DFT results

crystal, space group, functional, result
NbCrSi, Pnma, r2SCAN meta-GGA, average Bader volume of Nb 14.9 Å^3; average Bader volume of Cr 11.7 Å^3; average Bader volume of Si 17.4 Å^3
La₄Bi₂AsS, Imma, r2SCAN+rVV10, volume 31.6 Å³/atom